{"compound": "tetragonal La2Ag4InGa3", "space_group": "No. 115", "method": "r2SCAN meta-GGA", "formation energy from the elements [eV/atom]": -0.41}
{"compound": "Sr3As2O", "space_group": "Pbam", "method": "r²SCAN+rVV10", "formation energy from the elements [eV/atom]": -1.85}